DFT results

| crystal | space group | case | functional | remark | result |
|---|---|---|---|---|---|
| rutile GeO2 | P4_2/mnm, tetragonal | (001) surface, t_film = 7.3 Å | GGA-PBE | - | average nearest-neighbor distance 1.851 Å; film thickness t from the outermost nuclear positions 6.176 Å |
| PdSeS | P2_1/c, monoclinic | - | GGA-PBE | doubtful: it includes the strain energy of another functional's geometry | E_f -0.23 eV atom⁻¹ |